First-principles data

evGW0@r2SCAN run on GaAl4As4Sb in No. 44, lattice parameters set to InAl4As4Sb values finished: calculated smallest direct gap = 1.914 eV
HSE06 run on orthorhombic β-LiAlO2 finished: calculated smallest direct gap = 7.097 eV
Tersoff (force field) run on Si7Ge9 in No. 156, +1.6% axial strain in the [0001] direction finished: energy relative to the unstrained structure = 2.721 meV per atom, uniaxial stress (+ tensile, − compressive) = 2.533 GPa
rev-vdW-DF2 run on TaNbPt2Au8 in No. 12 finished: density of states within about 0.4 eV of the Fermi energy = 0.704 states/eV per atom
LDA run on Mo4Ru3Al in P4/mmm finished: density of states within about 0.2 eV of the Fermi energy = 0.876 states/eV per atom
r²SCAN run on Mg2Y2Ag3Au in No. 107 finished: formation energy = -0.39 eV/atom
r2SCAN+SOC run on FrLuS2 in No. 194 finished: formation energy = -2.06 eV/atom
HSE06+D3 run on In2Te2BrI in Cm finished: mean first-shell distance ⟨R⟩ for the In site = 2.738 Å